Crystal & Space group & Case & Functional & Remark & Result & experiment \\
\hline
BaSmFe2O5 & P4/mmm & - & r²SCAN+U & 4f levels left out & calculated band gap 1.0 eV & - \\
ZnTiN2 & P3m1 & - & an optimally tuned hybrid (PBE-based) & - & tuned short-range exact-exchange mixing parameter 13.0 %; spread Ω of the Wannier function used in the optimal tuning 1.70 Å² & - \\
Ta3Ga2 & P4/mbm & - & r2SCAN & - & heat of formation -0.4 eV per atom & - \\
LuMnGa & P$\bar{6}$2m & - & r2SCAN & - & density 8.61 g/cm³; decomposition energy (negative if stable) -38 meV/atom; cohesion energy 3.96 eV per atom; total density of states (TDOS) at E$_{F}$ 0.49 per eV per atom & - \\
Ag7ZrF15 & R3m & - & r2SCAN & - & cell volume per atom 15 Å3/atom & - \\
Na3As-type Na$_{3}$P & - & - & r²SCAN+rVV10 & - & net spin moment 0.0 μB/atom & - \\
B2O3 & I-42d & - & DD-r²SCANH & - & calculated band gap 11.9 eV & B2O3 (amorphous): optical gap = 7.2 eV (UV absorption edge) \\
NiF$_{3}$ & Imma & - & r²SCAN+U & - & site magnetic moment (max.) 1.35 μ_B; saturation magnetisation μ_0M_s 0.19 T; absolute value of the spin polarization at E$_{F}$ 100 %; ferromagnetic stabilization energy relative to the lowest competing magnetic order 23 meV per magnetic atom & - \\
MgSO$_{3}$ & R$\bar{3}$ & - & vdW-DF3-opt2 & - & heat of formation -1.9 eV per atom & MgSO3 (phase not stated): formation enthalpy = -241 kcal/mol (298 K) \\
MoTcFeB$_{2}$ & Cmmm & - & r2SCAN & - & stabilization energy of the best altermagnetic state over the best non-altermagnetic state 70.4 meV per magnetic atom; average AM spin splitting 0.088 eV; maximum altermagnetic spin splitting 0.67 eV; spin polarisation of the current along its most favourable direction 7 % & - \\
CsLuO2 & R-3m & - & HSE06 & - & calculated band gap 3.8 eV & - \\
CsVP$_{2}$S$_{7}$ & C2 & - & r2SCAN & - & site magnetic moment (max.) 1.70 μ_B; saturation magnetisation μ_0M_s 0.00 T; ferromagnetic stabilization energy relative to the lowest competing magnetic order -3 meV per magnetic atom & - \\
K$_{3}$Ag$_{3}$As$_{2}$ & R$\bar{3}$m & - & HSEsol & - & net spin moment 0.0 μB/atom & - \\
C$_{3}$S$_{2}$Cl$_{4}$ & Cmcm & - & r²SCAN+rVV10 & - & net spin moment 0.0 μB/atom & - \\
L21 Co$_{2}$ZnGe & - & - & PBE & - & heat of formation -0.1 eV per atom & - \\
(P3N3Cl6)(Cl2) & P1 & - & r²SCAN+D4 & - & cell volume per atom 25 Å3/atom & - \\
TiCoBi & F$\bar{4}$3m & - & r²SCAN+rVV10 & - & net spin moment 0.0 μB/atom & - \\
Li2BrCl & P-4m2 & - & PBE & - & net spin moment 0.0 μB/atom & - \\
Ni4MnO5 & P63/mmc & - & r²SCAN+U & - & calculated smallest direct band-gap energy E$_{g}$,dir 2.98 eV & - \\
Cu2Al4Te7 & C2 & - & r²SCAN+rVV10 & - & net spin moment 0.0 μB/atom & - \\
LaRhAl4 & Pmma & no spin & r2SCAN & - & B$_{0}$ 94 GPa & - \\
LiAs$_{4}$O$_{6}$Cl & R$\bar{3}$m & - & DD-r²SCANH with spin-orbit coupling & - & DD-r²SCANH E$_{g}$(min. direct) − E$_{g}$(fundamental) 0.15 eV & - \\
Hf$_{3}$Ge$_{2}$SiTe$_{3}$ & Pmmn & - & r²SCAN+rVV10 & - & heat of formation -0.8 eV per atom & - \\
CsK$_{2}$Ag$_{3}$Sb$_{2}$ & R$\bar{3}$m & - & r2SCAN & - & density 4.92 g/cm³; decomposition energy (negative if stable) -18 meV/atom; cohesion energy 2.46 eV per atom & - \\
BaCuO$_{2}$ & Cmcm & - & r2SCAN & - & density 5.97 g/cm³; decomposition energy (negative if stable) 21 meV/atom; cohesion energy 4.75 eV per atom & - \\
KYb$_{2}$NiO$_{5}$ & P4/mbm & - & a learned potential, on a structure that the potential relaxed and DFT didn't & - & mean atomic volume of the structure optimised with a machine-learned potential and not with DFT 12.29 Å3/atom; MLIP formation energy (MLIP-relaxed structure, no DFT relaxation) -2.588 eV per atom; MLP-predicted formation energy with respect to competing phases for a structure relaxed by the MLP only, without DFT 81 meV/atom & - \\
Au2MnGa & P4/mmm & - & r2SCAN & - & density 12.80 g/cm³; cohesion energy 3.43 eV per atom; total density of states (TDOS) at E$_{F}$ 0.286 per eV per atom & - \\
Ti$_{2}$N$_{2}$BrF & P$\bar{1}$ & - & r²SCAN+rVV10 & - & net spin moment 0.0 μB/atom & - \\
RbAgTiF$_{6}$ & P312 & - & r2SCAN & - & net spin moment 0.0 μB/atom & - \\
CsBi$_{2}$CuS$_{4}$ & Cmc2$_{1}$ & - & r²SCAN+rVV10 & - & density 5.96 g/cm³; decomposition energy (negative if stable) 3 meV/atom; cohesion energy 3.46 eV per atom & - \\
Lu$_{6}$MnBi$_{2}$ & P$\bar{6}$2m & - & r2SCAN & - & site magnetic moment (max.) 3.40 μ_B; saturation magnetisation μ_0M_s 0.03 T; absolute value of the spin polarization at E$_{F}$ 40 %; ferromagnetic stabilization energy relative to the lowest competing magnetic order 13 meV per magnetic atom & - \\
Li$_{2}$GeO$_{3}$ & Cmc2$_{1}$ & - & r²SCAN+rVV10 & - & heat of formation -2.2 eV per atom & - \\